First-principles data

Mg5Zr4 (space group I4/mmm); HSE06; B_0: 61 GPa
FeCo4Pd5PtCu (space group Pm); EAM (force field); B_0: 188 GPa
GaSi3C3N (space group Pm); HSE06; B_0: 225 GPa
Hf3Co4Ge2Si2 (space group Immm); PET-OMat-S (machine-learned potential); B_0: 173 GPa
CaMg2CdSe4 (space group I4/mmm); LDA; B_0: 67 GPa
NbCoPb (space group F-43m); HISS; B_0: 176 GPa
Co3PdNi3 (space group I4mm); EAM (force field); B_0: 170 GPa
Sc4Te4Se (space group C2/m); MACE-MPA-0 (machine-learned potential); B_0: 45 GPa
Pd5Pt3Si (space group Imm2); PET-MAD-S 1.6 (machine-learned potential); B_0: 176 GPa
Zr2AuAl2 (space group C2/m); PET-OMat-S (machine-learned potential); B_0: 113 GPa
Ca5Au4In (space group P4/mmm); PBEsol; B_0: 53 GPa
MoRh2Al (space group P4/mmm); MACE-MPA-0 (machine-learned potential); B_0: 244 GPa
Ni7Cu2 (space group P-31m); PBEsol; B_0: 216 GPa
In3Al3As2Sb4 (space group Cm); MACE-MPA-0 (machine-learned potential); B_0: 46 GPa
HfTa3V8 (space group P3m1); PBEsol; B_0: 199 GPa
Zn3Al4Ga (space group R-3m); MACE-MPA-0 (machine-learned potential); B_0: 68 GPa